Calculated properties

compound; space group; method; density of states within about 0.2 eV of the Fermi energy [states/eV per atom]
BaRuSb; #129; WC; 0.786